{"formula": "Ga5P4As", "sg": "I-4m2", "xc": "r2SCAN", "hole mass (harmonic mean over directions) [m_e]": 0.208, "shear modulus (Hill average) [GPa]": 56.66, "Young's modulus (Hill average) [GPa]": 139.1, "elastic constant C11 [GPa]": 170.1, "elastic constant C12 [GPa]": 27.44}
{"formula": "KVOBr3Cl", "sg": "P1", "xc": "r2SCAN", "remark": "doubtful", "hole mass (harmonic mean over directions) [m_e]": 2.169}
{"formula": "MgLa2SiO6", "sg": "R-3", "xc": "PBEsol", "hole mass (harmonic mean over directions) [m_e]": 1.758, "elastic constant C11 [GPa]": 257.6, "elastic constant C12 [GPa]": 163.6, "elastic constant C13 [GPa]": 101.4, "elastic constant C33 [GPa]": 352.7}
{"formula": "CaGa2As2O7", "sg": "R32", "xc": "r2SCAN+rVV10", "remark": "doubtful", "hole mass (harmonic mean over directions) [m_e]": 2.977}
{"formula": "SrPbHf2S5O", "sg": "Imm2", "xc": "PBEsol", "hole mass (harmonic mean over directions) [m_e]": 1.039, "highest zone-centre vibration of the computed cell [cm⁻¹]": 598.4}
{"formula": "pentalithium aluminate", "sg": "P2/m", "xc": "r2SCAN", "remark": "doubtful", "hole mass (harmonic mean over directions) [m_e]": 1.954}
{"formula": "YAgOSe", "sg": "P4/nmm", "xc": "rMS-RPBEl", "hole mass (harmonic mean over directions) [m_e]": 0.490}
{"formula": "NaLi3Zn2Ge2Se8", "sg": "P1", "xc": "r2SCAN", "hole mass (harmonic mean over directions) [m_e]": 0.611, "shear modulus (Hill average) [GPa]": 15.23, "Young's modulus (Hill average) [GPa]": 40.05, "highest zone-centre vibration of the computed cell [cm⁻¹]": 347.8, "Poisson's ratio (Hill average)": 0.315, "longitudinal speed of sound in a polycrystal [km/s]": 3.731}
{"formula": "Cs2K2Mg4SbAs3", "sg": "I4mm", "xc": "r2SCAN", "hole mass (harmonic mean over directions) [m_e]": 0.627, "highest zone-centre vibration of the computed cell [cm⁻¹]": 314.0, "energy of mixing from CsKMg2Sb2 and CsKMg2As2 in the P4mm structure [meV/atom]": 13.12}
{"formula": "Na3Ba3AsSb2", "sg": "P-62m", "xc": "MS1", "hole mass (harmonic mean over directions) [m_e]": 0.299}
{"formula": "Rb2KInI4", "sg": "P2/m", "xc": "mTASK", "remark": "doubtful", "hole mass (harmonic mean over directions) [m_e]": 2.239}
{"formula": "Be2GeTiP4", "sg": "I-4", "xc": "HSE06", "remark": "doubtful", "hole mass (harmonic mean over directions) [m_e]": 1.686}
{"formula": "SrCa4O5", "sg": "C2/m", "xc": "r2SCAN+D4", "hole mass (harmonic mean over directions) [m_e]": 0.889}
{"formula": "In2SnS5", "sg": "P1", "xc": "mBJ", "hole mass (harmonic mean over directions) [m_e]": 1.444}
{"formula": "Cs2MgPbSe3S", "sg": "Cm", "xc": "r2SCAN", "hole mass (harmonic mean over directions) [m_e]": 0.698, "highest zone-centre vibration of the computed cell [cm⁻¹]": 303.0, "energy of mixing from Cs2MgPbSe4 and Cs2MgPbS4 in the I-42m structure [meV/atom]": 1.997}
{"formula": "PbGe3Sn2S2Se4", "sg": "Amm2", "xc": "r2SCAN", "hole mass (harmonic mean over directions) [m_e]": 0.130}